Calculated properties

Formula  Space group  Functional  Result  measured
TbNiIn2  Cmcm, no. 63  r2SCAN  mass density 9.00 g/cm^3; energy relative to competing phases -20 meV per atom; Fermi-level density of states 0.42 per eV per atom  -
ScCrC2  P63/mmc, no. 194  r2SCAN  mass density 4.83 g/cm^3; energy relative to competing phases 1 meV per atom; cohesive energy of the solid 6.07 eV per atom; Fermi-level density of states 0.37 per eV per atom  -
YThSbTe  P4/mmm, no. 123  r2SCAN  mass density 7.63 g/cm^3; energy relative to competing phases 47 meV per atom; cohesive energy of the solid 5.02 eV per atom; Fermi-level density of states 0.70 per eV per atom  -
ThSiI  P-3m1  r2SCAN+rVV10  mass density 7.26 g/cm^3; energy relative to competing phases -59 meV per atom; cohesive energy of the solid 5.29 eV per atom; Fermi-level density of states 0.27 per eV per atom  -
Cs2HgPdBr6  I4/mmm, no. 139  rev-vdW-DF2  mass density 5.20 g/cm^3  -
KBiS2  R-3m  r2SCAN  mass density 4.75 g/cm^3; energy relative to competing phases -68 meV per atom; cohesive energy of the solid 3.19 eV per atom  -
Hf2Ni  I4/mcm  r2SCAN  mass density 12.98 g/cm^3; energy relative to competing phases 13 meV per atom; cohesive energy of the solid 6.11 eV per atom; Fermi-level density of states 0.65 per eV per atom  -
neodymium tantalate  P21/c, no. 14  r2SCAN  mass density 8.13 g/cm^3; energy relative to competing phases 17 meV per atom  -
ordered Cs0.5Rb0.5O  P63/mmc, no. 194  r2SCAN  mass density 4.42 g/cm^3  -
lanthanum magnesium titanate  P21/c, no. 14  r2SCAN  mass density 6.06 g/cm^3; energy relative to competing phases -29 meV per atom; cohesive energy of the solid 6.70 eV per atom  -
LuNb3H8  Pm-3m, no. 221  PBE  mass density 7.58 g/cm^3; energy relative to competing phases 39 meV per atom; cohesive energy of the solid 3.92 eV per atom; Fermi-level density of states 0.40 per eV per atom  -
RaPoO3  R3c, no. 161  r2SCAN  mass density 8.84 g/cm^3; energy relative to competing phases -50 meV per atom; cohesive energy of the solid 4.35 eV per atom  -
BaSrNI  R-3m, no. 166  r2SCAN+rVV10  mass density 5.27 g/cm^3; energy relative to competing phases 8 meV per atom; cohesive energy of the solid 3.93 eV per atom  -
Zr5Pb3Po  P63/mcm, no. 193  PBEsol  mass density 10.31 g/cm^3; Fermi-level density of states 0.29 per eV per atom  -
YNi2  I4/mmm  PBE  mass density 6.78 g/cm^3; energy relative to competing phases 59 meV per atom; cohesive energy of the solid 4.94 eV per atom; Fermi-level density of states 0.49 per eV per atom  -
boron monosulfide  P-3m1, no. 164  r2SCAN+rVV10  mass density 2.56 g/cm^3; energy relative to competing phases -44 meV per atom; cohesive energy of the solid 5.17 eV per atom  -
BaRh2GeAs  I4mm, no. 107  r2SCAN  mass density 7.53 g/cm^3; energy relative to competing phases -13 meV per atom; cohesive energy of the solid 4.83 eV per atom; Fermi-level density of states 0.44 per eV per atom  -
tantalum oxynitride  Pca21, no. 29  r2SCAN  mass density 11.23 g/cm^3; cohesive energy of the solid 7.31 eV per atom  -
NbPd2  Immm  r2SCAN+rVV10  mass density 10.98 g/cm^3; energy relative to competing phases -37 meV per atom; cohesive energy of the solid 5.66 eV per atom; Fermi-level density of states 0.58 per eV per atom  -
layered LiRhO2  -  r2SCAN  mass density 6.27 g/cm^3; energy relative to competing phases -15 meV per atom; cohesive energy of the solid 4.60 eV per atom  -
barium samarium tantalate  R-3, no. 148  r2SCAN  mass density 7.48 g/cm^3; energy relative to competing phases -61 meV per atom  -
Ba3PdN  Cmcm, no. 63  PBEsol  mass density 6.13 g/cm^3; Fermi-level density of states 0.75 per eV per atom  -
GdNiB4  Cmmm, no. 65  r2SCAN  mass density 7.33 g/cm^3; energy relative to competing phases 87 meV per atom; cohesive energy of the solid 6.10 eV per atom; Fermi-level density of states 0.31 per eV per atom  -
CaCu2Al2  I4/mmm, no. 139  r2SCAN  mass density 4.15 g/cm^3; cohesive energy of the solid 3.70 eV per atom; Fermi-level density of states 0.477 per eV per atom  -
HfZrN  P3m1  PBEsol  mass density 10.07 g/cm^3; Fermi-level density of states 1.05 per eV per atom  -
CsMgSb  P63/mmc, no. 194  r2SCAN+rVV10  mass density 3.83 g/cm^3; energy relative to competing phases 135 meV per atom; cohesive energy of the solid 2.42 eV per atom  -
trisodium phosphate  Pmn21, no. 31  r2SCAN+rVV10  mass density 2.54 g/cm^3; energy relative to competing phases 22 meV per atom; cohesive energy of the solid 4.68 eV per atom  Na3PO4 (P-421c): cohesive energy = 3550.7 kJ/mol, or 4.6 eV per atom (enthalpy of atomisation at 298 K)
Li2FeO3  C2/m, no. 12  r2SCAN+U  mass density 3.91 g/cm^3; energy relative to competing phases 36 meV per atom; Fermi-level density of states 0.10 per eV per atom  -
PtGaSe  P21/c, no. 14  r2SCAN  mass density 10.14 g/cm^3; energy relative to competing phases 2 meV per atom  -
Ag2ZrBr6  P-31c  r2SCAN+rVV10  mass density 5.12 g/cm^3; energy relative to competing phases 16 meV per atom; cohesive energy of the solid 3.41 eV per atom  -
Rb6OSe2  P-3, no. 147  r2SCAN+rVV10  mass density 3.93 g/cm^3; energy relative to competing phases -17 meV per atom; cohesive energy of the solid 2.70 eV per atom  -
Hf7Zn  Fmm2, no. 42  r2SCAN  mass density 12.81 g/cm^3; energy relative to competing phases 73 meV per atom; cohesive energy of the solid 5.75 eV per atom; Fermi-level density of states 0.68 per eV per atom  -